Calculated properties

Q: What does DFT-LDA give for a Zn substitutional on Al in rhombohedral GaAlO3 (space group R-3) (with 25% zinc)?
A: The total spin magnetic moment of the cell is 1 Bohr magnetons and the largest atomic spin magnetic moment is 0.144 Bohr magnetons.

Q: What does DFT (PBEsol) give for a neutral Ga vacancy (site 2 of 2) in ScInGa2O6 (space group R3) (40-atom cell)?
A: The total spin magnetic moment of the cell is 2.998 Bohr magnetons and the largest atomic spin magnetic moment is 0.352 Bohr magnetons.

Task: estimate the DFT (PBE) result for a Cu substitutional on Cd in tetragonal Mg4CdO5 (space group I4/m) (sublattice concentration 1/4).
Answer: total spin magnetic moment of the cell 1 Bohr magnetons and largest atomic spin magnetic moment 0.574 Bohr magnetons

Task: estimate the DFT-LDA result for a Bi substitutional on Cd in trigonal CdZnTe2 (space group P3m1) (sublattice concentration 1/9) (remark: doubtful: the moment doesn't fit the electron count, so bands are partly filled on this k-mesh).
Answer: total spin magnetic moment of the cell 0.536 Bohr magnetons and largest atomic spin magnetic moment 0.212 Bohr magnetons

Task: estimate the r2SCAN+rVV10 result for a N substitutional on S (site 1 of 3) in trigonal TiSnS3Se (space group P3m1) (doped at 1 in 12, biaxially strained by +1.6% in the (0001) plane) (remark: doubtful).
Answer: total spin magnetic moment of the cell 0.424 Bohr magnetons and largest atomic spin magnetic moment 0.264 Bohr magnetons

Task: estimate the DFT (PBE) result for a neutral vacant Zr site in cubic ZnZrF6 (cell size N_atoms = 32).
Answer: total spin magnetic moment of the cell 4 Bohr magnetons and largest atomic spin magnetic moment 0.403 Bohr magnetons

Q: What does r2SCAN meta-GGA give for a Zn substitutional on B in calcite-type GaBO3 (sublattice concentration 1/8)?
A: The total spin magnetic moment of the cell is 1 Bohr magnetons and the largest atomic spin magnetic moment is 0.190 Bohr magnetons.

Task: estimate the PBE+D2 result for As substituting for Se (next to 3 Sb) in a sheet of GeSb2Se4 (under +2.4% of biaxial strain in its plane, 25% As) (remark: doubtful).
Answer: total spin magnetic moment of the cell 0.001 Bohr magnetons and largest atomic spin magnetic moment 0.000 Bohr magnetons

Task: estimate the DFT (PBE) result for N substituting for O (site 3 of 6) in Hf3ZrO8 (space group Pmm2) (3.12% N).
Answer: total spin magnetic moment of the cell 1 Bohr magnetons and largest atomic spin magnetic moment 0.705 Bohr magnetons

Task: estimate the DFT (PBE) result for a neutral Al vacancy in InAlPAs (space group Pmm2) (32-atom cell) (remark: doubtful: the moment doesn't fit the electron count, so bands are partly filled on this k-mesh).
Answer: total spin magnetic moment of the cell 1.693 Bohr magnetons and largest atomic spin magnetic moment 0.133 Bohr magnetons

Q: What does HSE06 hybrid DFT give for a Sn substitutional on Ga in chalcopyrite AgGaTe2 (sublattice concentration 1/8) (remark: doubtful)?
A: The total spin magnetic moment of the cell is 1 Bohr magnetons.

Task: estimate the DFT (PBE) result for a P substitutional on S (next to 2 Cd and 2 Zn) in orthorhombic Cd2ZnS3 (space group Imm2) (sublattice concentration 1/15) (remark: doubtful).
Answer: total spin magnetic moment of the cell 0.171 Bohr magnetons and largest atomic spin magnetic moment 0.039 Bohr magnetons